[a thermal average over PBEsol's bands (fitted to HSE06's)] CsScO2 (space group P6_3/mmc), carriers: electrons: HSE06 conductivity effective mass of electrons = 0.442 m0
[a thermal average over PBEsol's bands (fitted to HSE06's, with spin-orbit coupling)] CsKCdPb (space group P21/m), carriers: electrons: HSE06 conductivity effective mass of electrons = 0.689 m0
[a thermal average over PBEsol's bands (fitted to HSE06's)] rutile germania (space group P4_2/mnm), carriers: electrons: HSE06 conductivity effective mass of electrons = 0.280 m0
[a thermal average over PBEsol's bands (fitted to HSE06's)] KMgP (space group P4/nmm), carriers: electrons: HSE06 conductivity effective mass of electrons = 0.240 m0
[a thermal average over PBEsol's bands (fitted to HSE06's)] beta-gallium(II) sulfide (space group P6_3/mmc): HSE06 conductivity effective mass of electrons = 0.524 m0